Crystal & Space group & System & Theory & Remark & Result \\
\hline
BiGa$_2$SbS$_4$ & P2/m & - & HSE06 hybrid DFT & - & theoretical bandgap energy 0.00 eV \\
Ni$_5$Co$_4$ & I4/mmm & - & PBEsol+DMFT & - & max. long-lived d moment (PM state) 1.051 μB; largest instantaneous d-shell magnetic moment 1.686 μB; mass enhancement m*/m 2.521 \\
Cu$_4$ScP$_2$ & P4$_2$/mnm & neutral antisite P on the Cu sublattice, 28-atom simulation cell & r2SCAN meta-GGA & - & electronic density of states near the Fermi level (within about 0.4 eV) 0.241 states/eV per atom \\
ordered YIn$_{0.5}$Al$_{0.5}$N$_2$ & Pm & neutral vacancy on the Al sublattice, 32-atom simulation cell & DFT-LDA & doubtful & theoretical widest band gap in the vicinity of the Fermi level 0.832 eV \\
AuPt$_2$ (110) & I4/mmm & d$_{slab}$ = 5.9 Å & BEEF-vdW & - & E$_{vac}$ − E$_F$ 5.75 eV \\
TaHf$_2$Se$_6$ & - & neutral antisite Ta on the Hf sublattice in a sheet, relative to the pure elements, supercell of 36 atoms & MACE-MPA-0 (machine-learned potential) & - & formation energy 1.78 eV \\
PbS2 & Pa-3 & (110) surface, 9.7 Å film & GGA-PBEsol & - & surface energy per unit area 0.31 J/m² \\
ZrMnSrN$_3$ (010) & P2$_1$/m & d$_{slab}$ = 9.9 Å & r2SCAN meta-GGA & doubtful & VBM depth below vacuum 2.98 eV \\
Bi$_4$Pt$_2$Rh & C2/m & - & MS1 & doubtful: it includes the strain energy of another functional's geometry & ΔH$_f$ -0.26 eV atom⁻¹ \\
ordered RuGe$_{0.5}$Si$_{0.5}$ (001) & P2$_1$ & d$_{slab}$ = 9.5 Å & DFT-LDA & doubtful: it includes the strain energy of another functional's geometry & surface energy per unit area 2.60 J/m² \\
CaC$_6$ & P6$_3$/mmc & - & PET-OMat-S (machine-learned potential) & - & single-crystal elastic constant C44 24.20 GPa; ν$_H$ 0.229 \\
Al$_2$BaGe$_2$ (101) & I4/mmm & d$_{slab}$ = 4.0 Å & r2SCAN meta-GGA & doubtful: it includes the strain energy of another functional's geometry & surface energy per unit area 0.77 J/m² \\